DFT results

Ir6InAl (space group P4/mmm) by vdW-DF3-opt1 → density of states within about 0.4 eV of the Fermi energy 0.962 states/eV per atom
WRu2Si(110) surface (space group P4/mmm), d_slab = 4.0 Å by r²SCAN+SOC → E_surf 2.77 J/m^2